- Ba6Ga10Al2O23(O2) (C2): derived from HSE06, and from the study of self-trapping (r2SCAN, with the carrier's self-interaction removed), with any spin-orbit correction calculated Eg (incl. any SOC shift) − STH level depth 2.07 eV
- Zn7GeF16 (Pm): derived from HSE06, and from the study of self-trapping (r2SCAN+rVV10, with the carrier's self-interaction removed), with any spin-orbit correction calculated Eg (incl. any SOC shift) − STH level depth 1.30 eV